Calculated properties

Formula & Theory & Remark & Result \\
\hline
film of tetragonal MoO2(101) on fcc Ag(111) & r2SCAN+rVV10 & - & work of interfacial separation 1.23 J/m^2; shortest interatomic distance across the interface 2.39 Å \\
R-3m Sb2Te3(0001) on P-3m1 SrZn2As2(0001), fit 2 & r2SCAN+rVV10 & - & work of interfacial separation 0.375 J/m^2; shortest interatomic distance across the interface 2.95 Å; interfacial dipole -0.367 eV \\
film of tetragonal Sn(100) on tetragonal TiAl3(101) & r2SCAN+rVV10 & - & work of interfacial separation 2.12 J/m^2; shortest interatomic distance across the interface 2.68 Å; work function difference (Sn minus TiAl3) -0.365 eV \\
film of orthorhombic Ru2Si(001) on hexagonal Ru(10-10) & r2SCAN+rVV10 & - & work of interfacial separation 4.61 J/m^2; shortest interatomic distance across the interface 2.32 Å; work function difference (Ru2Si minus Ru) -0.126 eV \\
film of fcc Al(100) on monoclinic Ba2ZnO3(001) & r2SCAN+rVV10 & this method failed a lab check: work of separation & work of interfacial separation 1.23 J/m^2 \\
film of TiSi2-type RuAl2(111) on tetragonal SnO2(110) & r2SCAN+rVV10 & - & work of interfacial separation 2.23 J/m^2; shortest interatomic distance across the interface 1.73 Å; interfacial dipole -1.52 eV \\
film of orthorhombic Ir2Si(010) on fcc Cu(100) & r2SCAN+rVV10 & - & work of interfacial separation 4.18 J/m^2; shortest interatomic distance across the interface 2.48 Å; work function difference (Ir2Si minus Cu) 0.687 eV \\
bilayer CrCl3 (group 12) & r2SCAN+rVV10 & - & interlayer separation energy 0.196 J/m^2; interlayer sliding stiffness 9.69 GPa/nm; interlayer gap between outermost atomic planes 3.11 Å \\
film of bcc V(100) on rock-salt TbAs(100) & r2SCAN+rVV10 & - & work of interfacial separation 2.63 J/m^2; shortest interatomic distance across the interface 2.72 Å; work function difference (V minus TbAs) 0.0378 eV \\
film of monoclinic InGa3N4(010) [wurtzite (11-20)] on cubic AlP(110), coincidence cell 2 & r2SCAN+rVV10 & - & work of interfacial separation 1.45 J/m^2; shortest interatomic distance across the interface 1.73 Å; interfacial dipole -0.896 eV \\
film of cubic CoAl(110) on cubic CoGa(110) & r2SCAN+rVV10 & - & work of interfacial separation 4.63 J/m^2; shortest interatomic distance across the interface 2.43 Å; work function difference (CoAl minus CoGa) -0.0229 eV \\
film of hexagonal Ti(10-10) on orthorhombic Rb2PtS2(011) & r2SCAN+rVV10 & this method failed a lab check: work of separation & work of interfacial separation 1.09 J/m^2 \\
film of cubic GaSb(110) on rhombohedral Ba2BiSbO6(10-14) & r2SCAN+rVV10 & - & work of interfacial separation 0.600 J/m^2; shortest interatomic distance across the interface 1.94 Å; interfacial dipole 0.976 eV \\
Fm-3m AgCl(100) on F-43m GaAs(110) & r2SCAN+rVV10 & - & work of interfacial separation 0.783 J/m^2; shortest interatomic distance across the interface 2.38 Å; interfacial dipole -0.815 eV \\
film of tetragonal PbTiO3(100) on hexagonal MgTe(11-20) & r2SCAN+rVV10 & - & work of interfacial separation 0.818 J/m^2; shortest interatomic distance across the interface 2.06 Å; interfacial dipole -1.73 eV \\
film of cubic BaTe(100) on β-Mg2V2O7(010) & r2SCAN+rVV10 & - & work of interfacial separation 0.650 J/m^2; shortest interatomic distance across the interface 2.54 Å; interfacial dipole -0.593 eV \\
film of tetragonal Ni2B(211) on fcc Cu(110), coincidence cell 4 & r2SCAN+rVV10 & - & work of interfacial separation 3.57 J/m^2; shortest interatomic distance across the interface 2.07 Å; work function difference (Ni2B minus Cu) 0.724 eV \\
film of orthorhombic MoP2(010) on tetragonal ZnF2(110) & r2SCAN+rVV10 & this method failed a lab check: work of separation & work of interfacial separation 0.833 J/m^2 \\
film of trigonal ZrTe2(0001) on tetragonal FePt(001), coincidence cell 2 & r2SCAN+rVV10 & - & work of interfacial separation 1.54 J/m^2; shortest interatomic distance across the interface 2.58 Å; work function difference (ZrTe2 minus FePt) 0.437 eV \\
film of cubic CuBr(110) on cubic ZrO2(110) & r2SCAN+rVV10 & - & work of interfacial separation 0.650 J/m^2; shortest interatomic distance across the interface 1.88 Å; interfacial dipole 1.58 eV \\
film of hexagonal SrPd5(10-10) on orthorhombic NiSi(001) & r2SCAN+rVV10 & - & work of interfacial separation 4.23 J/m^2; shortest interatomic distance across the interface 2.26 Å; work function difference (SrPd5 minus NiSi) 0.731 eV \\
corundum-structured Ga2O3(01−12)/Ru(0001) interface & r2SCAN+rVV10 & this method failed a lab check: a work of adhesion's change between two substrates & work of separation (WoS) 1.95 J/m^2; work of adhesion (capped at twice the metal surface energy) 1.95 J/m^2; contact angle θ 113 ° \\
Im-3m Li(110) on I4/mcm Mo5Si3(101), fit 4 & r2SCAN+rVV10 & - & work of interfacial separation 2.32 J/m^2; shortest interatomic distance across the interface 2.45 Å; work function difference (Li minus Mo5Si3) -1.18 eV \\
film of fcc Cu(111) on orthorhombic Rb2P3(111) & r2SCAN+rVV10 & this method failed a lab check: work of separation & work of interfacial separation 0.764 J/m^2 \\